DFT results

Task: estimate the r2SCAN+rVV10 result for SbScTe$_3$ (001) (space group Pnma) (terminated by Te over Sb, from the bulk band edges).
Answer: electron affinity 4.25 eV

Task: estimate the r2SCAN with HSE06 band edges result for Y on Ca's site in CaCrO4 (space group I41/amd) (remark: further charges may be stable; Its formation energy is below zero at every Fermi level, so either the crystal takes up this defect in bulk, or a competing phase that would limit it isn't listed).
Answer: donor level (+1/0) above E$_v$ 2.57 eV and donor level (+1/0) below E$_c$ 1.13 eV

Q: What does hybrid DFT (HSE06) give for Mg substituting for Y in Al$_3$N$_4$Y (space group Cm)?
A: The E$_{ZPL}$ (electron capture, initial charge 0) is 2.76 eV, the lattice relaxation energy for electron capture by the 0 charge state is 0.84 eV, the mean energy of the phonons coupled to electron capture by a center of charge 0 is 67 meV, the Huang–Rhys factor (lower bound) for electron capture in the 0 charge state is 12.5, the classical barrier height E$_b$ for radiationless electron capture at defect charge 0 is 1.11 eV and the luminescence peak if a centre of charge 0 captures an electron radiatively is 1.93 eV.

Task: estimate the DFT (r2SCAN) result for the (010) surface of Ca2YAu3 (space group Cmmm) (ending in Ca over Au).
Answer: isotropic surface stress f (tensile positive) 0.3 N/m

Task: estimate the hybrid DFT (HSE06) result for the Ti-H pair ($\mathrm{Ti_{Si}}$–$\mathrm{H_{i}}$) in 4H-carborundum.
Answer: M$_{tot}$ (q = +1) 0 μB and M$_{tot}$ (q = -1) 0 μB

Q: What does DFT (r2SCAN) give for the (010) surface of PdScF6 (space group P-1) (ending in F over 2 F)?
A: The energy of occupied surface states above the valence band maximum is 0.15 eV, the offset of the empty surface band minimum below the bulk CBM is 0.17 eV and the isotropic surface stress f (tensile positive) is 0.2 N/m.

Task: estimate the r2SCAN with HSE06 band edges result for the As vacancy in As$_2$BaO$_8$Zn$_2$ (space group P2$_1$/c) (lattice site 4e (0.06, 0.09, 0.74), growth environment where the defect forms most readily).
Answer: E$_f$(q = -3, E$_F$ = E$_{VBM}$) 16.51 eV, E$_f$(q = -4, E$_F$ = E$_{VBM}$) 22.13 eV and E$_f$(q = -5, E$_F$ = E$_{VBM}$) 27.27 eV

Task: estimate the r2SCAN+U result for B$_3$LaNiO$_7$ (221) (space group Cmme) (terminated by 2 O over B).
Answer: outward relaxation of surface O atoms relative to the slab center -0.07 Å